Simulation summary

optB86b-vdW predicts that Pd₂SeI₂ (I4₁/amd) (remark: the crystal is unstable) has a decomposition energy for loss of solid I of -1.439 eV per I atom.